At the GGA-PBEsol level, the edge dislocation with b ∥ ⟨100⟩ in Nb (columbium) (No. 229) (Burgers vector ⟨100⟩, line along ⟨011⟩, glide plane (011), dipole array with cores 21 Å apart) (remark: not checked against measurements) shows a lowest Voronoi volume change per atom with respect to the bulk, dislocation core of -10.2 % and a max[(V_Voronoi − V_bulk)/V_bulk] over core atoms of 24.0 %.